Simulation summary

BaMn2Sn2 (I4/mmm), neutral Sn-on-Mn antisite, 25-atom cell, from the pure elements | r2SCAN | ΔE<sub>f</sub> 0.84 eV